| formula | case | method | remark | result |
|---|---|---|---|---|
| Cl/Si(100)-(2×1) (two Cl per dimer, one on each atom) | one impact of a neutral 25 eV Kr atom, incidence normal to the surface, impact site 0.1 Å from the uppermost Si atom, passing 0.75 Å from Cl sitting 1.9 Å above the top and 0.10 Å from Si sitting at the top, target at 0 K, depths relative to the host's topmost atom, positive down | r2SCAN molecular dynamics | one trajectory, not a mean | slab kinetic energy at 1.3 fs 0.00 eV; slab kinetic energy at 9.8 fs 0.00 eV; slab kinetic energy at 18.5 fs 0.02 eV; slab kinetic energy at 27.4 fs 0.72 eV; slab kinetic energy at 33.6 fs 3.76 eV; slab kinetic energy at 40.3 fs 9.76 eV |
| bare Al(100) | one impact of a neutral 25 eV Ar atom, incident along the normal, on a line that passes 1.06 Å from Al at the top and 1.96 Å from Al at the top, slab at 0 K, depths below the host's highest atom, negative above it | r2SCAN molecular dynamics | one trajectory, not a mean | slab kinetic energy at 1.2 fs 0.00 eV; slab kinetic energy at 7.1 fs 0.00 eV; slab kinetic energy at 13 fs 0.00 eV; slab kinetic energy at 19.1 fs 0.07 eV; slab kinetic energy at 25.8 fs 1.52 eV; slab kinetic energy at 27.3 fs 2.67 eV |
| pristine Cu(111) | one impact of a neutral 35 eV Ar atom, incident perpendicular to a 0 K slab, targeted 0.1 Å from the middle of the widest opening between the top atoms, undeflected path passing 1.36 Å from one top Cu atom and 1.47 Å from another, depths positive below and negative above the uppermost host atom | r2SCAN molecular dynamics | one trajectory, not a mean | slab kinetic energy at 27.8 fs 4.05 eV; slab kinetic energy at 41.2 fs 18.92 eV; slab kinetic energy at 113.6 fs 9.37 eV; slab kinetic energy at 158.6 fs 8.18 eV; slab kinetic energy at 197.5 fs 8.67 eV; slab kinetic energy at 235.5 fs 6.93 eV |
| pristine W(100) | one impact of a neutral 8 eV He atom, perpendicular impact on a slab at 0 K, lateral offsets of 1.87 Å from an uppermost W and 0.60 Å from W lying 1.5 Å below the top, depth positive below the highest host atom | r2SCAN molecular dynamics | one trajectory, not a mean | slab kinetic energy at 98.8 fs 0.22 eV |
| bare MgO(100) | one impact of a neutral 50 eV Ar atom, incident along the normal, on a line that passes 1.09 Å from O at the top and 1.11 Å from Mg at the top, slab at 0 K, depths below the host's highest atom, negative above it | r2SCAN molecular dynamics | the total energy wasn't well conserved; one trajectory, not a mean | slab kinetic energy at 23.1 fs 12.62 eV; slab kinetic energy at 32.2 fs 21.00 eV; slab kinetic energy at 125.9 fs 16.41 eV; slab kinetic energy at 169.5 fs 13.25 eV; slab kinetic energy at 202.3 fs 14.83 eV; slab kinetic energy at 234.2 fs 14.11 eV |
| bare p(2×2)-reconstructed Si0.5Ge0.5(100) surface with buckled dimers | one impact of a neutral 35 eV Ar atom, incident along the normal, aimed at a point 0.1 Å from the highest atom, which is Ge, on a line that passes 0.09 Å from Ge at the top and 1.84 Å from Ge 1.7 Å below the top, slab at 0 K, depths below the host's highest atom, negative above it | r2SCAN molecular dynamics | one trajectory, not a mean | slab kinetic energy at 1 fs 0.00 eV; slab kinetic energy at 6 fs 0.00 eV; slab kinetic energy at 11 fs 0.00 eV; slab kinetic energy at 16.2 fs 0.08 eV; slab kinetic energy at 23.4 fs 9.30 eV; slab kinetic energy at 43.8 fs 30.01 eV |
| amorphous Al2O3 (bare surface) | one impact of a neutral 25 eV Ar atom, along the normal, targeting a point 0.1 Å from the highest Al, on a line 0.10 Å from Al 0.5 Å below the top and 1.69 Å from O at the top, slab at 0 K, depths under the host's highest atom (negative = above) | r2SCAN molecular dynamics | one trajectory, not a mean; a learned potential made the glass | slab kinetic energy at 1.2 fs 0.00 eV; slab kinetic energy at 7.1 fs 0.00 eV; slab kinetic energy at 13 fs 0.00 eV; slab kinetic energy at 19 fs 0.08 eV; slab kinetic energy at 25.9 fs 5.72 eV; slab kinetic energy at 27.4 fs 9.61 eV |
| Mo(110) surface with θ_O = 0.5 ML in threefold hollow sites and (2×1) order | one impact of a neutral 50 eV Ar atom, incident 75° off normal, on a line 1.77 Å from O 1.1 Å above the top and 0.94 Å from O 1.1 Å above the top, slab at 0 K, depth measured down from the highest host atom, negative above it | r2SCAN molecular dynamics | one trajectory, not a mean | slab kinetic energy at 153.8 fs 2.05 eV; slab kinetic energy at 196.4 fs 2.86 eV |